{"compound": "Cr₄W₃V", "space_group": "P4/mmm, tetragonal", "method": "BEEF-vdW", "density of states within about 0.2 eV of the Fermi energy [states/eV per atom]": 0.616}
{"compound": "RhNb₂", "space_group": "I4/mcm, tetragonal", "system": "(101) slab, slab thickness = 8.0 Å", "method": "HISS", "density of states within about 0.2 eV of the Fermi energy [states/eV per atom]": 0.837}
{"compound": "GaZn₈Au₆", "space_group": "R3̄, rhombohedral", "system": "(0001) slab, slab thickness = 10.7 Å", "method": "GGA-PBEsol", "density of states within about 0.2 eV of the Fermi energy [states/eV per atom]": 0.358}
{"compound": "Au₆PdMg", "space_group": "I4/mmm, tetragonal", "system": "(100) slab, slab thickness = 6.0 Å", "method": "HSE06", "density of states within about 0.2 eV of the Fermi energy [states/eV per atom]": 0.304}
{"compound": "CrW₄V₅", "space_group": "P4/mmm, tetragonal", "system": "(110) slab, slab thickness = 6.4 Å", "method": "HSE06", "density of states within about 0.2 eV of the Fermi energy [states/eV per atom]": 0.737}
{"compound": "InTa₄", "space_group": "C2/m, monoclinic", "system": "(100) slab, slab thickness = 13.5 Å", "method": "r2SCAN+SOC", "density of states within about 0.2 eV of the Fermi energy [states/eV per atom]": 1.090}
{"compound": "V₂AlTiC₄", "space_group": "C2/m, monoclinic", "method": "r²SCAN", "density of states within about 0.2 eV of the Fermi energy [states/eV per atom]": 0.292}
{"compound": "AlHf₄P", "space_group": "I422, tetragonal", "system": "(100) slab, slab thickness = 9.8 Å", "method": "GGA-PBEsol", "density of states within about 0.2 eV of the Fermi energy [states/eV per atom]": 0.669}
{"compound": "NiSi", "space_group": "Pmmn, orthorhombic", "system": "(010) slab, slab thickness = 9.8 Å", "method": "r2SCAN+rVV10", "density of states within about 0.2 eV of the Fermi energy [states/eV per atom]": 0.340}
{"compound": "IrRuSc₂", "space_group": "Fm3̄m, cubic", "system": "(110) slab, slab thickness = 6.7 Å", "method": "r2SCAN+SOC", "density of states within about 0.2 eV of the Fermi energy [states/eV per atom]": 0.942}
{"compound": "RhSrF₆", "space_group": "R3̄m, rhombohedral", "method": "r²SCAN", "remark": "doubtful: the run may have ended in a false, metastable or unconverged electronic or spin state", "density of states within about 0.2 eV of the Fermi energy [states/eV per atom]": 0.636, "spin polarization ratio near the Fermi energy [%]": -99.99}
{"compound": "In₂PdLa", "system": "film, in (001) orientation,, ca. 11 Å thick, outermost indium exchanged for tin", "method": "v2-sregTM", "density of states within about 0.2 eV of the Fermi energy [states/eV per atom]": 0.637}